crystal	symmetry	theory	density of states within about 0.2 eV of the Fermi level [states/eV per atom]	shear modulus (Hill average) [GPa]	Young's modulus (Hill average) [GPa]	elastic constant C11 [GPa]	elastic constant C12 [GPa]	elastic constant C44 [GPa]
W3Pb	Pm-3n	N12	0.591	100.7	265.3	415.5	155.8	84.85